DFT results

Within r²SCAN, W₂MoMnB₄ in #25 is found to have a volume of 9.9 Å³ per atom.